r2SCAN+DMFT at 600 K with a fixed double counting, paramagnetic predicts that cubic As1 P1 V6 (space group Pm-3, no. 200) (double counting: fixed, bands: r2scan, kelvin: 600) has a paramagnet's gap by DMFT of 0.0 eV, a mass enhancement by DMFT of 1.20, an electronic heat capacity coefficient γ by DMFT, per formula unit of 7.6 mJ/(mol K²), a paramagnet's largest lasting local moment along one axis by DMFT of 0.10 μB and a largest instantaneous local moment along one axis by DMFT of 1.80 μB.
DFT-r2SCAN predicts that cubic As1 Pd1 Sc1 (space group F-43m, no. 216) has an energy of formation of -1.14 eV per atom.
r2SCAN+rVV10 predicts that rhombohedral Ni4 P1 Se4 Y1 (space group R-3m, no. 166) has a density of 5.99 g/cm³, an energy above competing phases of 162 meV/atom, a cohesive energy of 4.55 eV/atom and a states at Fermi level of 0.68 per eV per atom.
r2SCAN+rVV10 gives rhombohedral Al1 Ge1 Se1 (space group R-3m, no. 166) an energy of formation of -0.57 eV per atom.
DFT-r2SCAN predicts that Ta4Ge (space group P21/m) has an energy of formation of -0.26 eV per atom.
DFT-r2SCAN predicts that orthorhombic La2 Pb5 Pd3 (space group Cmc2₁, no. 36) has an energy of formation of -0.61 eV per atom.
DFT-r2SCAN gives a (110)-oriented surface of orthorhombic Co4 Si1 Y1 (space group Cmmm, no. 65) a surface energy of 1.84 J/m².
DFT-r2SCAN predicts that orthorhombic Fe2 Mn5 S8 (space group Aea2, no. 41) has a net moment of 1.00 μB per atom.
r2SCAN+rVV10 predicts that triclinic S3 Te2 (space group P1, no. 1) has a volume of 29.7 Å³ per atom.
DFT-r2SCAN predicts that tetragonal Co2 Pt1 V1 (space group I-4m2, no. 119) has a density of 12.14 g/cm³, an energy above competing phases of 61 meV/atom, a cohesive energy of 5.23 eV/atom and a states at Fermi level of 0.57 per eV per atom.
DFT-r2SCAN gives monoclinic S4 Sc3 (space group C2/m, no. 12) a bulk modulus of 70 GPa.
DFT-r2SCAN gives tetragonal Cr4 N4 Na1 (space group I4/m, no. 87) an energy of formation of -0.57 eV per atom.